Calculations on MgCaGe (P4/nmm) with HSEsol yield a calculated band gap of 0.47 eV.

With DD-RSH-CAM, we obtain for Mg2RbCsSb2 (P4mm) a calculated band gap of 1.58 eV.

Calculations on HfGeO4 (Cmmm) (+1% biaxial strain in the (001) plane) with DFT-HSE06 yield a calculated band gap of 3.34 eV.

Calculations on Nb2CuSb3 (P-4m2) (uniaxially strained by -1.5% along [001]) with PBEsol+DMFT yield a calculated band gap of 0.00 eV.

With DFT-HSE06, we obtain for HfRb2Br4I2 (C2/m) (uniaxially strained by +1.2% along [010]) a calculated band gap of 3.82 eV.

Calculations on Nb2CuGe (P4/mmm) with DFT-HSE06 yield a calculated band gap of 0.00 eV.

Calculations on Mg2Cd3S5 (R3m) (-0.75% biaxial strain in the (0001) plane) with MN15 yield a calculated band gap of 4.03 eV.

With MN12-SX, we obtain for Al2In3Ta3 (P-62m) a calculated band gap of 0.00 eV.

With DFT-PBEsol, we obtain for GaIn4As3Sb2 (R3m) a calculated band gap of 0.00 eV.

With DFT-r2SCAN, we obtain for AgKSbCl6 (C2) a calculated band gap of 0.00 eV.

Calculations on CuAgRuTa (Pmmm) with LDA (VWN) yield a calculated band gap of 0.00 eV.

With MS-B86bl, we obtain for ScZrRuCo (F-43m) a calculated band gap of 0.00 eV.

With HSE12s, we obtain for AlMnSi (I4/mmm) (with the lattice vectors of MnGaSi) a calculated band gap of 0.00 eV.

With DFT-r2SCAN, we obtain for BaCN2 (R-3m) a calculated band gap of 3.21 eV.

With WC, we obtain for Li2O (Pnma) a calculated band gap of 5.71 eV. Experiment gives Li2O (Fm-3m) a band gap of 8.0 eV (single crystal).

Calculations on YbCs2Cl4 (I4/mmm) (at 3 GPa) with mBJ (remark: 4f levels left out) yield a calculated band gap of 7.34 eV.